DFT results

aqueous [Ba(C2H4NO2)(H2O)8]⁺, capped square antiprismatic, singlet, ligand bound by 1 carboxyl O; ligand, in any protonation state: glycinate by B3LYP-D4/C-PCM with no outer waters => bond length from Ba to the ligand's carboxyl O 2.796 Å, shortest bond length from Ba to water 2.819 Å, longest bond length from Ba to water 2.929 Å